According to HISS, V_O in bromellite (beryllium oxide) (total magnetic moment 1 μB for q = -3 and 0 μB for q = -4, metastable configuration at q = -3) (remark: one charge is never the lowest (negative U); the same atoms are lower as another defect; an unsure charge correction; such values missed their lab check) has a vertical photoionization energy (electron release from charge -4) of 3.36 eV and a vertical emission energy if radiative (hole capture at charge -4) of 7.49 eV.

At the r²SCAN level, N_O in anatase titanium dioxide (space group No. 141) (M_tot = 0 μ_B at q = +5, M_tot = 1 μ_B at q = +4) (remark: it has rearranged away from the named sites; one charge is never the lowest (negative U); such energies were too low in their lab check) shows a vertical photoionization energy (electron release from charge +4) of 2.40 eV.

According to DD-r²SCAN, Sn_Y in cubic yttrium oxide (on Y bonded to 6 O at 2.28 Å on average, magnetization 0 μB per cell at charge +1 and 1 μB per cell at charge 0) (remark: one charge is never the lowest (negative U); such values missed their lab check) has a vertical photoionization energy (electron release from charge 0) of 3.34 eV.

According to HISS, Os on Ge's site in rutile GeO2 (space group P42/mnm) (net spin 2 μB at charge 0 and 1 μB at charge -1) (remark: such values missed their lab check) has a vertical photoionization energy (electron release from charge -1) of 1.55 eV and a vertical emission energy if radiative (hole capture at charge -1) of 3.49 eV.

According to DD-r²SCAN, C on Si's site next to Ge on Si's site in alpha-quartz SiO2 (space group P3221) (net spin 0 μB at charge 0 and 1 μB at charge -1) (remark: one charge is never the lowest (negative U); such values missed their lab check) has a vertical photoionization energy (electron release from charge -1) of 4.84 eV and a vertical emission energy if radiative (hole capture at charge -1) of 5.74 eV.

At the r²SCAN level, Hf_La in hexagonal lanthanum oxide (total magnetic moment 1 μB for q = 0 and 0 μB for q = -1, metastable configuration at q = 0) (remark: one charge is never the lowest (negative U); such energies were too low in their lab check) shows a vertical photoionization energy (electron release from charge -1) of 0.82 eV.

According to HISS, a nearest-neighbor V_O–V_Hf pair in monoclinic hafnium oxide (3-fold Hf-coordinated O site, mean distance 2.08 Å, total magnetic moment 0 μB for q = -2 and 1 μB for q = -3, metastable configuration for q = -2) (remark: such values missed their lab check) has a vertical photoionization energy (electron release from charge -3) of 2.27 eV.

At the r²SCAN level, a nearest-neighbor V_Ga–Ca_Ga pair in monoclinic gallium oxide (Ga sites: CN = 4 to O, d_avg = 1.84 Å, and CN = 6 to O, d_avg = 2.00 Å, M = 0 μB (q = -2), 1 μB (q = -3), metastable at q = -2) (remark: one charge is never the lowest (negative U); may be a broken-symmetry spin state; the pair isn't bound at some charges; an unsure charge correction; the host also self-traps holes; such energies were too low in their lab check) shows a vertical photoionization energy (hole release from charge -2) of 1.82 eV.

At the DD-r²SCAN level, S on O's site in HfZrO4 (space group Pc) (on the O site with 2 Hf + 1 Zr neighbours at a mean 2.11 Å, net spin 1 μB at charge +3 and 0 μB at charge +2, in a metastable form at charge +2) (remark: one charge is never the lowest (negative U); the host also self-traps holes; such values missed their lab check) shows a vertical photoionization energy (hole release from charge +3) of 2.92 eV.

At the r²SCAN level, O_Sb in gallium antimonide-I (total magnetic moment 1 μB for q = 0 and 0 μB for q = -1, metastable configuration at q = -1) (remark: one charge is never the lowest (negative U); such energies were too low in their lab check) shows a vertical photoionization energy (electron release from charge -1) of 0.34 eV and a vertical emission energy if radiative (hole capture at charge -1) of 0.08 eV.

At the r²SCAN level, rhenium substituting for tin in cassiterite (SnO$_{2}$) (μ$_{tot}$(q = +2) = 1 μB, μ$_{tot}$(q = +1) = 2 μB) (remark: such energies were too low in their lab check) shows a vertical photoionization energy (electron release from charge +1) of 1.37 eV and a vertical emission energy if radiative (hole capture at charge +1) of 0.40 eV.

At the HSE level, Na on Zn's site next to a vacancy of O in wurtzite ZnO (space group P63mc) (net spin 0 μB at charge +1 and 1 μB at charge 0) (remark: one charge is never the lowest (negative U); such energies were too low in their lab check) shows a vertical photoionization energy (electron release from charge 0) of 1.43 eV and a vertical emission energy if radiative (hole capture at charge 0) of 1.12 eV.

At the DD-r²SCAN level, a nearest-neighbor F_C–C_Si pair in 4H-silicon carbide (hexagonal Si site plus cubic (k) C site, M(q = 0) = 1 μ_B, M(q = -1) = 0 μ_B) (remark: such values missed their lab check) shows a vertical photoionization energy (electron release from charge -1) of 1.12 eV and a vertical emission energy if radiative (hole capture at charge -1) of 2.38 eV.

According to DD-r²SCAN, Ga_i in cubic gallium phosphide (M_tot = 0 μ_B at q = +1, M_tot = 1 μ_B at q = 0) (remark: one charge is never the lowest (negative U); such values missed their lab check) has a vertical photoionization energy (electron release from charge 0) of 1.32 eV and a vertical emission energy if radiative (hole capture at charge 0) of 1.04 eV.

At the r²SCAN level, Si_Hf in hafnium silicate (HfSiO4) (space group No. 141) (M_tot = 1 μ_B at q = -1, M_tot = 0 μ_B at q = -2) (remark: such energies were too low in their lab check) shows a vertical photoionization energy (electron release from charge -2) of 2.76 eV and a vertical emission energy if radiative (hole capture at charge -2) of 3.23 eV.

At the HSE level, a nearest-neighbor S_N–F_N pair in wurtzite gallium nitride (total magnetic moment 0 μB for q = +3 and 1 μB for q = +2, metastable configuration at q = +3) (remark: one charge is never the lowest (negative U); the pair isn't bound at some charges; such energies were too low in their lab check) shows a vertical photoionization energy (electron release from charge +2) of 2.57 eV and a vertical emission energy if radiative (hole capture at charge +2) of 0.64 eV.